DFT results

When an Ir(100)/ZnGa2O4(100) stack is calculated with r2SCAN+rVV10, the shortest distance across is 2.01 Å.

When a Ta4AlC3(0001)/Sb2Se3(100) stack is calculated with r2SCAN+rVV10, the shortest distance across is 2.52 Å and the interface dipole is -0.0564 eV.

We ran r2SCAN+rVV10 on a Ti3AlN(110)/CaIn2P2(10-10) stack and found that its shortest distance across is 2.33 Å and its interface dipole is 0.192 eV.

We ran r2SCAN+rVV10 on Fm-3m LaMg3(100) on Pnma Ba3GeO(010) and found that its shortest distance across is 2.09 Å and its interface dipole is 1.67 eV.